First-principles data

1. MnPdGa intermetallic (#194), (11-24) slab: DFT-r2SCAN E_vac − E_F 4.4 eV
2. ScNb2C2 (scandium niobium carbide) (#166): DFT-PBEsol total magnetic moment per atom 0.0 μ_B/atom
3. V2NiPtSi2 (Pmn21): DFT-r2SCAN shear modulus G 103 GPa, Young's modulus (Y) 260 GPa
4. Cu2MnHfS4 (copper manganese hafnium sulfide) (#11): r2SCAN+rVV10 calculated direct band gap 0.78 eV